BiSbTe3 in Cm | r²SCAN+D3(BJ) (remark: doubtful: it includes the strain energy of another functional's geometry) | energy per atom referenced to the C2/m-ordered phase with 56% unlike pairs: 2.100 meV per atom
BiSbSeTe2 in C2/m, C2/m order with 67% unlike pairs | PBE+D3(BJ) | energy per atom referenced to the C2/m-ordered phase with 56% unlike pairs: 0.830 meV per atom